| compound | symmetry | case | theory | remark | E_surf [J m⁻²] |
|---|---|---|---|---|---|
| Nb8Pt | I4/mmm | (110) surface, 13.7 Å film | DFT-HSE06 | doubtful: it includes the strain energy of another functional's geometry | 2.76 |
| Rb₂GeClBr₃(100) slab | Immm, #71 | film thickness 10.3 Å | PET-OMat-S (machine-learned potential) | - | 0.09 |
| NiAgCu₂(100) slab | I4/mmm, #139 | film thickness 5.6 Å | r2SCAN+rVV10 | - | 1.94 |
| Cs₂TlAs(010) slab | P2₁/m, #11 | film thickness 9.9 Å | WC | doubtful: it includes the strain energy of another functional's geometry | 0.24 |
| FeCo₂Ni₂(101̄1) slab | R3̄m, #166 | film thickness 4.2 Å | DFT-r2SCAN | - | 2.52 |
| Hf₃Mn₂Ag(110) slab | P4/mmm, #123 | film thickness 8.8 Å | WC | doubtful: it includes the strain energy of another functional's geometry | 2.24 |
| GaAlNAs(100) slab | Pmn2₁, #31 | film thickness 3.5 Å | mBEEF | doubtful: it includes the strain energy of another functional's geometry | 0.51 |
| SrIrCoB₂(100) slab | I4̄m2, #119 | film thickness 7.5 Å | PET-OMat-S (machine-learned potential) | - | 1.80 |
| Mg₄Ag₃(100) slab | I4/mmm, #139 | film thickness 6.6 Å | DFT-r2SCAN | - | 1.03 |
| HfZrCuSi4 | Cmcm | (001) surface, 5.5 Å film | DFT-PBEsol | - | 2.06 |
| Sr3Al2Ge2 | Immm | (010) surface, 4.8 Å film | DFT-r2SCAN | - | 0.80 |
| Ti4Co3Pd | R-3m | (11-20) surface, 8.5 Å film | DFT-PBEsol | - | 1.83 |
| ZrS2 | P21/m | (100) surface, 19.2 Å film | DFT-PBEsol | - | 0.27 |
| Hf₃TaNi₂(110) slab | Fmm2, #42 | film thickness 8.8 Å | DFT-PBEsol | - | 2.34 |
| Ta₂AuAl(110) slab | P4/mmm, #123 | film thickness 6.0 Å | MACE-MPA-0 (machine-learned potential) | - | 2.01 |
| Ta2W3Mo4 | P-3m1 | (11-20) surface, 8.9 Å film | SG4 | doubtful: it includes the strain energy of another functional's geometry | 3.37 |